{"formula": "orthorhombic ordered W₀.₅Mo₀.₅", "sg": "Imma", "xc": "r²SCAN", "mean imaginary part of the interband dielectric function from 800 to 2500 nm": 22}
{"formula": "orthorhombic ordered HfGe₀.₅Si₀.₅", "sg": "Amm2", "xc": "r²SCAN", "mean imaginary part of the interband dielectric function from 800 to 2500 nm": 39}
{"formula": "tetragonal Al1 Hf4 Pd15", "sg": "P4/mmm", "xc": "r²SCAN", "mean imaginary part of the interband dielectric function from 800 to 2500 nm": 15}
{"formula": "orthorhombic Ba3 Ga1 Ge2 In1", "sg": "Imm2", "xc": "r²SCAN", "mean imaginary part of the interband dielectric function from 800 to 2500 nm": 11}
{"formula": "rhombohedral Ca1 Ir9 La2", "sg": "R3̄m", "xc": "r²SCAN", "mean imaginary part of the interband dielectric function from 800 to 2500 nm": 52}
{"formula": "Y3Ni2Si4", "sg": "C2/m", "xc": "r²SCAN", "mean imaginary part of the interband dielectric function from 800 to 2500 nm": 27}
{"formula": "hexagonal Ba1 Ga2 Ge2 Sr1", "sg": "P6₃/mmc", "xc": "r²SCAN", "mean imaginary part of the interband dielectric function from 800 to 2500 nm": 9.6}
{"formula": "hexagonal Ca2 Mg6 Sn3", "sg": "P6̄2m", "xc": "r²SCAN", "mean imaginary part of the interband dielectric function from 800 to 2500 nm": 20}